Simulation summary

According to r2SCAN+rVV10, the Al (100)/Bi4Ge3O12 (100) interface has a shortest interfacial contact distance of 1.75 Å and an interface dipole of -0.674 eV.
At the r2SCAN+rVV10 level, the monoclinic MoO2 (10-1)/Mg (0001) interface, fit 2 shows an ideal work of separation (W_sep) of 2.28 J/m², a shortest interfacial contact distance of 1.90 Å and a Φ(film) − Φ(substrate) of 0.921 eV.
According to r2SCAN+rVV10, the AcOBr (001)/Si (100) interface has an ideal work of separation (W_sep) of 0.434 J/m², a shortest interfacial contact distance of 2.64 Å and an interface dipole of -0.579 eV.
According to r2SCAN+rVV10, P63/mmc Ti(10-11) on Imma MgB7(001) has a shortest interfacial contact distance of 2.21 Å and an interface dipole of 0.0344 eV.
At the r2SCAN+rVV10 level, the ZrNi3 (10-11)/B6As (01-12) interface shows a shortest interfacial contact distance of 2.01 Å and an interface dipole of 0.00386 eV.
At the r2SCAN+rVV10 level, the Cu3Sn (001)/triclinic HfZrO4 (101) [baddeleyite (-101)] interface shows a shortest interfacial contact distance of 1.99 Å and an interface dipole of 0.507 eV.
According to r2SCAN+rVV10, Pnma Co2Si(001) on P63/mmc BaAgSb(10-10) (remark: this method failed a lab check: work of separation) has an ideal work of separation (W_sep) of 1.44 J/m².
At the r2SCAN+rVV10 level, the CaMg2As2 (0001)/BaZnOS (001) interface shows an ideal work of separation (W_sep) of 0.520 J/m², a shortest interfacial contact distance of 2.40 Å and an interface dipole of -0.425 eV.
According to r2SCAN+rVV10 with HSE06 band edges, a film of MoP (0001) on Ba3P2O8 (0001) (remark: this method failed a lab check: a barrier's change between two metals on one substrate) has a Schottky barrier Φn of 2.16 eV and a Schottky barrier Φp of 4.90 eV.
According to r2SCAN+rVV10 with HSE06 band edges, a film of W5Si3 (101) on CdP2 (010), fit 2 (remark: this method failed a lab check: a barrier's change between two metals on one substrate) has a Schottky barrier Φn of 1.12 eV and a Schottky barrier Φp of 0.995 eV.
According to r2SCAN+rVV10, the Rh (100)/Cu3VS4 (100) interface, fit 2 (remark: this method failed a lab check: work of separation) has an ideal work of separation (W_sep) of 2.13 J/m².
According to r2SCAN+rVV10, Im-3m Nb(110) on Ia-3 In2O3(110) has a shortest interfacial contact distance of 1.92 Å and an interface dipole of 0.658 eV.
According to r2SCAN+rVV10, the SrIn2P2 (0001)/AgBr (100) interface, fit 3 has an ideal work of separation (W_sep) of 0.999 J/m², a shortest interfacial contact distance of 2.61 Å and an interface dipole of 0.146 eV.
At the DFT (r2SCAN) level, Sr3Pt on amorphous Al2O3 (remark: a learned potential made the glass; this method failed a lab check: effective work function on HfO₂) shows an effective gate work function φm,eff of 3.15 eV.
At the r2SCAN+rVV10 level, the FePt (001)/Ba3GeO (010) interface (remark: this method failed a lab check: work of separation) shows an ideal work of separation (W_sep) of 1.39 J/m².
According to r2SCAN+rVV10 with HSE06 band edges, the cubic PbTiO3 (100)/MgAl2O4 (100) heterojunction has an Ev(film) - Ev(substrate) of 1.61 eV and an Ec(film) - Ec(substrate) of -2.95 eV.